rev-vdW-DF2 run on the reaction MoBr* + H* → Mo* + HBr* on Si-terminated tetragonal MoSi2(112) finished: molybdenum-bromine distance in the activated complex (bond being broken) = 4.38 angstrom, length of the forming Br-H bond in the transition state = 1.66 angstrom, magnitude of the TS imaginary frequency with the slab atoms held fixed = 217 cm⁻¹, net atomic Bader charges summed over the adsorbate in the transition state = -0.23 e, zero-point energy correction to the forward activation energy = -0.11 eV
rev-vdW-DF2 run on reaction MoO₂Br₂* + Si* → MoO₂Br* + SiBr* on the Mo(111) surface (remark: a reactant or product has no intact minimum) finished: molybdenum-bromine distance in the activated complex (bond being broken) = 3.55 angstrom, length of the forming Br-Si bond in the transition state = 2.66 angstrom, magnitude of the TS imaginary frequency with the slab atoms held fixed = 21 cm⁻¹, net atomic Bader charges summed over the adsorbate in the transition state = -2.31 e, zero-point energy correction to the forward activation energy = 0.01 eV